Calculated properties

compound & symmetry & system & method & result \\
\hline
In$_{7}$Te$_{10}$ & R32 & - & MPB, on r2SCAN+rVV10 with the gap of HSE06 & shortest wavelength at which a waveguide's dispersion is anomalous 944 nm \\
InRhEr & P-62m & (11-20) facet & r2SCAN & surface energy 1.36 J/m2 \\
LiTl3Mo2O8 & P63mc & - & r2SCAN & bulk modulus 36 GPa \\
PbSb2O6-type CaSb$_{2}$O$_{6}$ & P-31m & - & r2SCAN+rVV10 with the gap of HSE06, with independent particles & film's extinction coefficient k at 193 nm 0.30; film's refractive index n at 193 nm 2.18 \\
B27 CuY & - & - & r2SCAN with the coupling to phonons & Sommerfeld coefficient γ in r2SCAN, with any correction for spin-orbit coupling 4.42 mJ/(mol K²) \\
GaZn$_{2}$LiS$_{4}$ & I-42m & - & r2SCAN & lattice thermal conductivity along a at 300 K by the Boltzmann equation in r2SCAN 15.00 W/(m K); lattice thermal conductivity along b at 300 K by the Boltzmann equation in r2SCAN 15.00 W/(m K); lattice thermal conductivity along c at 300 K by the Boltzmann equation in r2SCAN 16.37 W/(m K); free path beyond which half of the heat is carried at 300 K by the Boltzmann equation in r2SCAN 204.4 nm; mean lattice thermal conductivity with one isotope of each element at 300 K by the Boltzmann equation in r2SCAN 16.03 W/(m K); share of the heat-carrying phonons' scattering that is by four-phonon collisions at 300 K by the Boltzmann equation in r2SCAN 10.2 % \\
double perovskite WFeCa$_{2}$O$_{6}$ & - & - & r2SCAN+U & density 5.85 g/cm³; energy above competing phases -13 meV/atom \\
Co$_{2}$HfSi$_{2}$ & I4/mmm & - & r2SCAN & formation energy -0.69 eV/atom \\